Simulation summary

| compound | symmetry | system | method | remark | result |
|---|---|---|---|---|---|
| (2×1)-reconstructed Si(100) surface with one Si–NH2 and one Si–H per dimer, all Si–NH2 on the same side of the row | - | C atom (in CHF2; bonded to H and 2 F, and to N of the surface) of reacted CF2 (turned into CHF2 (with H from the slab, on N)), areal coverage of 0.85 per square nanometer | r2SCAN on r2SCAN+rVV10 geometries | other products may be lower; less sure, as electrons probably drifted into a level that the hole pulls down | Bader atomic charge q(C) in the core-hole final state, hole charge counted 0.49 e; Bader electrons gained by the adsorbate upon core-hole creation (overestimates the charge transfer) 0.89 |
| clean c-TaN(100) with a distorted structure | - | C atom (in C12H30N4W; bonded to 3 H and N; one of 4 alike) of reacted W(NtBu)2(NMe2)2 (split into C10H24N3W (on N and Ta) and C2H6N (on Ta)), areal coverage of 0.65 per square nanometer | r2SCAN on r2SCAN+rVV10 geometries | the thin slab distorts; the surface is metastable, as it has a lower form; other products may be lower | Bader effective charge of carbon in the ground state 0.32 e; Bader atomic charge q(C) in the core-hole final state, hole charge counted -0.78 e; Bader electrons gained by the adsorbate upon core-hole creation (overestimates the charge transfer) 0.55; range (max − min) of C 1s shifts over like atoms in the initial-state approximation 0.31 eV |
| ZnO(0001) (wurtzite, hydroxylated, 5.6 bridging OH/nm²) | - | C atom (in C6H15InN; bonded to 2 H, N and C) of the adsorbed product of the step O-H* + InMe2(dmp) → O-InMe(dmp)* + CH4 (dmp = 3-dimethylaminopropyl), areal coverage of 0.92 per square nanometer | r2SCAN on r2SCAN+rVV10 geometries | the slab has an unscreened polarization field; the product may have lower forms | Bader effective charge of carbon in the ground state 0.39 e; Bader atomic charge q(C) in the core-hole final state, hole charge counted -0.74 e; Bader electrons gained by the adsorbate upon core-hole creation (overestimates the charge transfer) 0.13 |
| 4H-silicon carbide | P63mc | titanium–hydrogen defect pair (Ti_{Si}–H_{i}), 4H, q = +1, Si site (4 × C at 1.88–1.89 Å) | DFT (r2SCAN) | - | Bader charge on a single C atom at 2.0 Å from the defect centre, the lower of 2 distinct values there -2.45 e; Bader charge on a single C atom at 2.0 Å from the defect centre, the higher of 2 distinct values there -1.93 e; average Bader charge of 2 C atoms 2.1 Å from the defect center -2.46 e; Bader partial charge q on one silicon atom lying 3.0 Å from the defect center 2.75 e; average Bader charge of 3 Si atoms 3.1 Å from the defect center 2.74 e; Bader partial charge q on one carbon atom lying 3.1 Å from the defect center -2.58 e |
| (111)-oriented bixbyite In2O3 with a bare surface | - | C atom (bonded to H and 2 C; one of 3 alike) of intact adsorbed pyridine, areal coverage of 0.56 per square nanometer | r2SCAN on r2SCAN+rVV10 geometries | - | Bader effective charge of carbon in the ground state 0.08 e; Bader atomic charge q(C) in the core-hole final state, hole charge counted -1.26 e; Bader electrons gained by the adsorbate upon core-hole creation (overestimates the charge transfer) 0.22; range (max − min) of C 1s shifts over like atoms in the initial-state approximation 0.35 eV |
| α-cristobalite SiO2 (101) with a trimethylsiloxy grafting density of 2.4 nm⁻² and a surface OH density of 2.4 nm⁻² | - | C atom (in a molecule with no bond to the surface; bonded to 3 H and C; one of 3 alike) of intact adsorbed tBuCOOH, areal coverage of 0.61 per square nanometer | r2SCAN on r2SCAN+rVV10 geometries | one of several forms of this termination; at best metastable, as a reacted form is lower | Bader effective charge of carbon in the ground state 0.02 e; Bader atomic charge q(C) in the core-hole final state, hole charge counted -1.09 e; Bader electrons gained by the adsorbate upon core-hole creation (overestimates the charge transfer) 0.07; range (max − min) of C 1s shifts over like atoms in the initial-state approximation 0.24 eV |
| Ir(111) surface with a 1/4 ML (2×2) oxygen overlayer in fcc hollow sites | - | C atom (bonded to 3 H and C) of intact adsorbed (1,5-cyclooctadiene)(ethylcyclopentadienyl)iridium, areal coverage of 0.98 per square nanometer | r2SCAN on r2SCAN+rVV10 geometries | the hole is probably overscreened in this small cell | Bader atomic charge q(C) in the core-hole final state, hole charge counted -1.09 e; Bader electrons gained by the adsorbate upon core-hole creation (overestimates the charge transfer) 0.40 |